Simulation summary

Task: estimate the PBE0 result for FRb [No. 225] (same cell size and shape as CsF).
Answer: calculated band gap 7.75 eV
In the lab, unstrained FRb (NaCl structure, Fm-3m) shows a band gap of 10.35 eV.

Task: estimate the r2SCAN+D3(BJ) result for SSeV [No. 8] (NM calculation).
Answer: volume 18.3 Å³/atom

Task: estimate the PBEsol result for Br6CaCr [No. 148].
Answer: formation energy -1.20 eV/atom

Task: estimate the PBEsol result for Cu8V [No. 139].
Answer: net magnetic moment 0.27 μB/atom

Task: estimate the r2SCAN result for Au2Ba2LuScTe6 [No. 12].
Answer: calculated band gap 0.55 eV

Q: What does r2SCAN give for Mo2NiPt [No. 25] (at 4 gigapascals)?
A: The lattice constant a is 2.675 Å, the lattice constant b is 4.335 Å, the lattice constant c is 4.806 Å, the density is 13.28 g/cm³, the mean distance to the nearest neighbour is 2.662 Å and the shortest distance from Mo to its first shell of neighbours is 2.667 Å.

Q: What does PBEsol give for AuPd [No. 166]?
A: The volume is 15.9 Å³/atom.

Q: What does BEEF-vdW give for ordered Ge0.5Si0.5O2 [No. 109] (+3% (001) biaxial strain, out-of-plane dimension fixed)?
A: The energy relative to the unstrained cell is 18.33 meV/atom and the mean in-plane stress, positive in tension is 10.43 GPa.

Task: estimate the PBEsol result for Ga2MgN4Sn [No. 25].
Answer: bulk modulus 151 GPa

Task: estimate the PBEsol result for ordered SnS0.2Se0.8 [No. 12] (at 3 gigapascals).
Answer: lattice constant a 13.62 Å, lattice constant b 4.116 Å, lattice constant c 10.05 Å, density 6.366 g/cm³ and mean distance to the nearest neighbour 2.881 Å

Q: What does SCAN+rVV10 give for AsBiMnO5 [No. 2] (remark: doubtful: it includes the strain energy of another functional's geometry)?
A: The formation energy is -1.60 eV/atom.

Q: What does rVV10 give for C20H8S2 [No. 14] (at 3 gigapascals) (remark: without LO-TO splitting)?
A: The highest zone-center phonon frequency is 3170 cm-1.